Q: What does DFT (LDA) give for the yttrium niobate (010) surface in P2/c (5.4 Å film)?
A: The electron affinity χ is 3.3 eV.